Computed values

| Compound | System | Method | Remark | Thermodynamic charge-state transition energy (+1/0) measured from the valence band top of 4H-SiC [eV] | EC − E(+1/0) for 4H-SiC [eV] | Fermi level above the amorphous SiO₂ VBM at which charge states +1 and 0 have equal formation energy [eV] | Ec − E(+1/0), amorphous SiO₂ [eV] |
|---|---|---|---|---|---|---|---|
| interstitial H near the interface of nitrided SiO2 on the polar faces of 4H-SiC | 4.7 Å into the 4H-SiC from interface 2, the C face, (000-1), of 4H-SiC against nitrided SiO2, bonded to 1 C at charge +1, bonded to 4 Si at charge -1 | HSE06 | one site in one model; a metastable level; this method missed its lab check | 2.34 | 0.80 | 4.66 | 2.81 |